{"formula": "σ-AlTa2", "sg": "P42/mnm, no. 136", "xc": "DFT (r2SCAN)", "electronic density of states at the Fermi level N(E_F) [per eV per atom]": 0.52}
{"formula": "Ca3Al4Si6", "sg": "P-3m1", "xc": "DFT (r2SCAN)", "electronic density of states at the Fermi level N(E_F) [per eV per atom]": 0.12}
{"formula": "SrPt2Zn3 intermetallic", "sg": "P6/mmm, no. 191", "xc": "DFT (r2SCAN)", "electronic density of states at the Fermi level N(E_F) [per eV per atom]": 0.33}
{"formula": "cerium zinc germanide (CeZnGe)", "sg": "P63/mmc, no. 194", "xc": "DFT (r2SCAN)", "electronic density of states at the Fermi level N(E_F) [per eV per atom]": 0.28}
{"formula": "MnNi4", "sg": "I4/m", "xc": "DFT (r2SCAN)", "electronic density of states at the Fermi level N(E_F) [per eV per atom]": 0.73}
{"formula": "MgRh2Bi intermetallic", "sg": "I4/mmm, no. 139", "xc": "DFT (r2SCAN)", "electronic density of states at the Fermi level N(E_F) [per eV per atom]": 0.26}
{"formula": "Ba4PtAu intermetallic", "sg": "P4/mmm, no. 123", "xc": "DFT (r2SCAN)", "electronic density of states at the Fermi level N(E_F) [per eV per atom]": 0.54}
{"formula": "magnesium rhodium selenide (MgRh4Se8)", "sg": "F-43m, no. 216", "xc": "DFT (r2SCAN)", "electronic density of states at the Fermi level N(E_F) [per eV per atom]": 1.04}
{"formula": "RuRh4Pd intermetallic", "sg": "P4/mmm, no. 123", "xc": "DFT (r2SCAN)", "electronic density of states at the Fermi level N(E_F) [per eV per atom]": 1.34}
{"formula": "Ta6Cr5Mn", "sg": "Immm", "xc": "DFT (r2SCAN)", "electronic density of states at the Fermi level N(E_F) [per eV per atom]": 0.74}
{"formula": "TiZn3 intermetallic", "sg": "P63/mmc, no. 194", "xc": "DFT (r2SCAN)", "electronic density of states at the Fermi level N(E_F) [per eV per atom]": 0.48}
{"formula": "yttrium aluminum selenide (Y4AlSe2)", "sg": "Cmcm, no. 63", "xc": "r2SCAN+rVV10", "electronic density of states at the Fermi level N(E_F) [per eV per atom]": 0.64}
{"formula": "scandium aluminum nitride (Sc2AlN)", "sg": "C2/c, no. 15", "xc": "DFT (r2SCAN)", "electronic density of states at the Fermi level N(E_F) [per eV per atom]": 0.33}
{"formula": "silver plutonium sulfide (AgPu2S4)", "sg": "Fd-3m, no. 227", "xc": "r2SCAN+rVV10", "electronic density of states at the Fermi level N(E_F) [per eV per atom]": 1.29}
{"formula": "HfPd9Ga2", "sg": "P4/mmm", "xc": "DFT (r2SCAN)", "electronic density of states at the Fermi level N(E_F) [per eV per atom]": 0.56}
{"formula": "ordered Hf0.75Zr0.25Mn2", "sg": "R3m, no. 160", "xc": "DFT (r2SCAN)", "electronic density of states at the Fermi level N(E_F) [per eV per atom]": 0.61}
{"formula": "Sc2NiZn", "sg": "P4/mmm", "xc": "DFT (r2SCAN)", "electronic density of states at the Fermi level N(E_F) [per eV per atom]": 0.68}
{"formula": "GaN2SZr4", "sg": "P-6m2, no. 187", "xc": "DFT (r2SCAN)", "electronic density of states at the Fermi level N(E_F) [per eV per atom]": 0.35}
{"formula": "ClHLu", "sg": "R-3m, no. 166", "xc": "r2SCAN+rVV10", "electronic density of states at the Fermi level N(E_F) [per eV per atom]": 0.14}
{"formula": "barium indium aluminum germanide (Ba3InAlGe2)", "sg": "Imm2, no. 44", "xc": "DFT (r2SCAN)", "electronic density of states at the Fermi level N(E_F) [per eV per atom]": 0.38}
{"formula": "CaCo2B6", "sg": "Immm", "xc": "DFT (r2SCAN)", "electronic density of states at the Fermi level N(E_F) [per eV per atom]": 0.20}
{"formula": "Ru2ZnSn", "sg": "Fm-3m", "xc": "DFT (r2SCAN)", "electronic density of states at the Fermi level N(E_F) [per eV per atom]": 0.86}
{"formula": "SrMg2In2 intermetallic", "sg": "P4/nmm, no. 129", "xc": "DFT (r2SCAN)", "electronic density of states at the Fermi level N(E_F) [per eV per atom]": 0.53}
{"formula": "yttrium iridium silicide (YIr2Si)", "sg": "I41/amd, no. 141", "xc": "DFT (r2SCAN)", "electronic density of states at the Fermi level N(E_F) [per eV per atom]": 0.33}
{"formula": "Mn4Co3Ni intermetallic", "sg": "I4/mmm, no. 139", "xc": "DFT (r2SCAN)", "electronic density of states at the Fermi level N(E_F) [per eV per atom]": 0.78}
{"formula": "lanthanum nickel ruthenium arsenide (LaNiRuAs2)", "sg": "P4/nmm, no. 129", "xc": "DFT (r2SCAN)", "electronic density of states at the Fermi level N(E_F) [per eV per atom]": 0.67}
{"formula": "MgTaRhIr intermetallic", "sg": "I-4m2, no. 119", "xc": "DFT (r2SCAN)", "electronic density of states at the Fermi level N(E_F) [per eV per atom]": 0.26}
{"formula": "YAg3Zn intermetallic", "sg": "P21/m, no. 11", "xc": "DFT (r2SCAN)", "electronic density of states at the Fermi level N(E_F) [per eV per atom]": 0.36}
{"formula": "Sr2MgPd3Sn4", "sg": "P-4m2", "xc": "DFT (r2SCAN)", "electronic density of states at the Fermi level N(E_F) [per eV per atom]": 0.46}
{"formula": "Ta6RhAu intermetallic", "sg": "Pm-3, no. 200", "xc": "DFT (r2SCAN)", "electronic density of states at the Fermi level N(E_F) [per eV per atom]": 0.79}
{"formula": "yttrium indium titanium sulfide (Y3In3TiS8)", "sg": "R-3m, no. 166", "xc": "r2SCAN+rVV10", "electronic density of states at the Fermi level N(E_F) [per eV per atom]": 0.020}
{"formula": "Ga17Al12 intermetallic", "sg": "I-43m, no. 217", "xc": "DFT (r2SCAN)", "electronic density of states at the Fermi level N(E_F) [per eV per atom]": 0.36}